DFT results

Formula; Space group; Method; Remark; Au3Cu5–Ag3Cu5 mixing energy (Cmmm endmembers as reference) [meV per atom]
Ag5AuCu10; #71; PBEsol+D3(BJ); doubtful: it includes the strain energy of another functional's geometry; -10.75